Calculated properties

HfTa2Nb2C5 in C2/m, (001) surface plane, 10.0 Å film by DFT-r2SCAN -> E_surf 2.64 J/m^2
Ba2Ag2HfS5 in P-1 by DFT-HSE06 -> calculated bandgap energy 1.10 eV